Within r²SCAN, Y$_{2}$ZnTe (space group No. 63) is found to have a bulk modulus of 62 GPa.

YInS3 (space group Cmc21) was studied in HSE06+D3, where its net spin moment equals 0.00 μ_B/atom.

The (1 3 1) facet of FeNi$_{4}$ (space group No. 65) was studied in r²SCAN, where its surface formation energy equals 2.45 J m⁻².

The (1 1 1) facet of HfPdCuIn (space group No. 216) was studied in r²SCAN, where its surface formation energy equals 1.67 J m⁻².